Calculations on orthorhombic TaSi2C3 in Imm2 with DFT (PBEsol) yield a theoretical band gap of 0.00 eV.

Calculations on Cu2ZnGeS3Te in Cm (+1.5% shear strain between [001] and [010]) with DFT (PBEsol) (remark: doubtful: the gap is so narrow that the bands may be crossed or inverted) yield a theoretical band gap of 0.09 eV.